Simulation summary

compound & space group & method & remark & energy per atom referenced to the Pca21 structure [meV atom⁻¹] \\
\hline
CoAsS (cobalt arsenic sulfide) & #10 & WC & doubtful: it includes the strain energy of another functional's geometry & 118.0 \\